Calculated properties

## amorphous ternary oxide containing indium and zinc in a mole ratio of 5 to 1, In atom (bonded to 6 O; 3.83 Å from the defect) at interstitial H (charge -1; as H on metal; nearest metals In at 1.9 Å, In at 2.0 Å, Zn at 2.7 Å, In at 3.2 Å and In at 3.4 Å)
DFT-r2SCAN results
remark: not checked against measurements; a learned potential made the glass; usually not the lowest form at this charge; without the cell's charged background, about 0.2 eV higher per unit of positive charge; with the core hole its sign may differ
initial-state chemical shift of the In 1s binding energy from its mean in the defect-free film: -0.42 eV
defect-induced initial-state shift in the In 1s binding energy of the same atom: -0.15 eV

## amorphous In-Ga-Zn-O (In:Ga:Zn = 4:1:1), In atom (with a share of the trapped electrons; neighbours O at 2.08, 2.13, 2.27 and 2.44 Å; nearest metal In at 2.90 Å; 1.73 Å from the defect) at an O vacancy (charge 0; the missing O was bonded to 3 In; nearest metals In at 1.7 Å, In at 2.1 Å, In at 2.5 Å, In at 3.1 Å and In at 3.1 Å)
DFT-r2SCAN results
remark: not checked against measurements; a learned potential made the glass; it may ionize in a larger cell; with the core hole its sign may differ
initial-state chemical shift of the In 1s binding energy from its mean in the defect-free film: 0.47 eV
defect-induced initial-state shift in the In 1s binding energy of the same atom: 0.46 eV

## amorphous In2O3, In atom (bonded to 6 O; 3.11 Å from the defect) at interstitial H (charge -1; as a hydroxyl; nearest metals In at 2.3 Å, In at 2.6 Å, In at 2.7 Å, In at 2.9 Å and In at 3.0 Å)
DFT-r2SCAN results
remark: not checked against measurements; a learned potential made the glass; metals trap two of the electrons, and in HSE06 such forms are almost never as stable as charge +1; includes a lasting rearrangement of the glass; without the cell's charged background, about 0.2 eV higher per unit of positive charge; with the core hole its sign may differ
initial-state chemical shift of the In 1s binding energy from its mean in the defect-free film: 0.26 eV
defect-induced initial-state shift in the In 1s binding energy of the same atom: 0.18 eV

## amorphous ternary oxide containing indium and gallium in a mole ratio of 1 to 1, In atom (bonded to 6 O; 3.06 Å from the defect) at interstitial H (charge -1; as a hydroxyl; nearest metals Ga at 2.6 Å, In at 2.7 Å, In at 2.9 Å, In at 2.9 Å and Ga at 2.9 Å)
DFT-r2SCAN results
remark: not checked against measurements; a learned potential made the glass; metals trap two of the electrons, and in HSE06 such forms are almost never as stable as charge +1; without the cell's charged background, about 0.2 eV higher per unit of positive charge; with the core hole its sign may differ
initial-state chemical shift of the In 1s binding energy from its mean in the defect-free film: -0.28 eV
defect-induced initial-state shift in the In 1s binding energy of the same atom: 0.25 eV

## amorphous In-Ga-Zn-O (In:Ga:Zn = 2:1:3), In atom (bonded to 5 O and 1 H; to 6 O without the defect; 2.09 Å from the defect) at an O vacancy holding two H (charge +2; as one H on metal and a hydroxyl; the missing O was bonded to 4 In; nearest metals In at 2.2 Å, In at 2.2 Å, In at 2.5 Å, Zn at 3.0 Å and In at 3.1 Å)
DFT-r2SCAN results
remark: not checked against measurements; a learned potential made the glass; includes a lasting rearrangement of the glass; without the cell's charged background, about 0.2 eV higher per unit of positive charge; with the core hole its sign may differ
initial-state chemical shift of the In 1s binding energy from its mean in the defect-free film: 0.10 eV
defect-induced initial-state shift in the In 1s binding energy of the same atom: 0.36 eV

## amorphous ternary oxide containing indium and gallium in a mole ratio of 1 to 2, In atom (bonded to 5 O; 2.58 Å from the defect) at interstitial H (charge +1; as a hydroxyl; nearest metals Ga at 2.5 Å, In at 2.6 Å, Ga at 2.6 Å, In at 2.7 Å and In at 2.9 Å)
DFT-r2SCAN results
remark: not checked against measurements; a learned potential made the glass; without the cell's charged background, about 0.2 eV higher per unit of positive charge; with the core hole its sign may differ
initial-state chemical shift of the In 1s binding energy from its mean in the defect-free film: 0.69 eV
defect-induced initial-state shift in the In 1s binding energy of the same atom: 0.41 eV

## amorphous In-Ga-Zn-O (In:Ga:Zn = 3:1:1), In atom (bonded to 5 O; to 6 O without the defect; 2.28 Å from the defect) at an O vacancy with one H 2.8 Å away (charge -1; as H on metal; the missing O was bonded to 3 In; the metals nearest to the vacant site are In at 1.6 Å, In at 1.8 Å, In at 2.3 Å, In at 3.2 Å and Ga at 3.6 Å)
DFT-r2SCAN results
remark: not checked against measurements; a learned potential made the glass; it may ionize in a larger cell; metals trap two of the electrons, and in HSE06 such forms are almost never as stable as charge +1; without the cell's charged background, about 0.2 eV higher per unit of positive charge; with the core hole its sign may differ
initial-state chemical shift of the In 1s binding energy from its mean in the defect-free film: 0.25 eV
defect-induced initial-state shift in the In 1s binding energy of the same atom: 0.67 eV

## amorphous ternary oxide containing indium and zinc in a mole ratio of 2 to 1, In atom (bonded to 6 O; 2.97 Å from the defect) at interstitial H (charge -1; as H on metal; nearest metals In at 1.9 Å, In at 2.0 Å, Zn at 2.5 Å, Zn at 2.8 Å and In at 3.0 Å)
DFT-r2SCAN results
remark: not checked against measurements; a learned potential made the glass; usually not the lowest form at this charge; without the cell's charged background, about 0.2 eV higher per unit of positive charge; with the core hole its sign may differ
initial-state chemical shift of the In 1s binding energy from its mean in the defect-free film: -0.58 eV
defect-induced initial-state shift in the In 1s binding energy of the same atom: -0.23 eV

## amorphous InGaZnO4, In atom (bonded to 5 O and 1 H; to 5 O without the defect; 2.17 Å from the defect) at interstitial H (charge -1; as H on metal; nearest metals In at 1.8 Å, In at 2.2 Å, Zn at 2.4 Å, Ga at 3.1 Å and Ga at 3.3 Å)
DFT-r2SCAN results
remark: not checked against measurements; a learned potential made the glass; usually not the lowest form at this charge; includes a lasting rearrangement of the glass; without the cell's charged background, about 0.2 eV higher per unit of positive charge; with the core hole its sign may differ
initial-state chemical shift of the In 1s binding energy from its mean in the defect-free film: -0.32 eV
defect-induced initial-state shift in the In 1s binding energy of the same atom: -0.09 eV

## amorphous ternary oxide containing indium and gallium in a mole ratio of 2 to 1, In atom (bonded to 5 O; to 7 O without the defect; 2.70 Å from the defect) at an O vacancy (charge +2; the missing O was bonded to 1 In and 2 Ga; nearest metals Ga at 2.6 Å, In at 2.7 Å, In at 2.9 Å, Ga at 2.9 Å and Ga at 3.5 Å)
DFT-r2SCAN results
remark: not checked against measurements; a learned potential made the glass; includes a lasting rearrangement of the glass; without the cell's charged background, about 0.2 eV higher per unit of positive charge; with the core hole its sign may differ
initial-state chemical shift of the In 1s binding energy from its mean in the defect-free film: -0.15 eV
defect-induced initial-state shift in the In 1s binding energy of the same atom: -0.19 eV

## amorphous ternary oxide containing indium and zinc in a mole ratio of 1 to 1, In atom (bonded to 6 O; 3.89 Å from the defect) at interstitial H (charge +1; as a hydroxyl; nearest metals Zn at 2.5 Å, Zn at 2.5 Å, Zn at 2.5 Å, In at 2.7 Å and In at 2.8 Å)
DFT-r2SCAN results
remark: not checked against measurements; a learned potential made the glass; includes a lasting rearrangement of the glass; without the cell's charged background, about 0.2 eV higher per unit of positive charge; with the core hole its sign may differ
initial-state chemical shift of the In 1s binding energy from its mean in the defect-free film: -0.29 eV
defect-induced initial-state shift in the In 1s binding energy of the same atom: -0.05 eV